Calculations on the reaction O-H* + Ru(dmpd)2 → O-Ru(dmpd)* + Hdmpd (Ru(dmpd)2 = bis(2,4-dimethylpentadienyl)ruthenium) at a full inhibitor layer of bis(dimethylamino)dimethylsilane (bound by SiMe2(NMe2)2 + H* → SiC4H12N* + C2H7N; 0.7 per nm²) on amorphous SiO2 with a methylated surface, used as a model of SiOCH, having 2.8 Si-CH3 and 1.4 OH per square nanometer (1.45 nm² cell) with rev-vdW-DF2//r2SCAN+rVV10 (remark: not checked against measurements; a higher saddle may lie on the way; from a constrained structure, not a true saddle; one patch of a glass that a learned potential made; the slab may have a lower form; the true top may be higher) yield an energy of the transition state with respect to the separated reactants of 2.25 eV, an activation barrier from the adsorbed state of 2.91 eV and a change in transition-state energy on inhibition, inhibited minus uninhibited, most favourable site on each surface of 1.75 eV.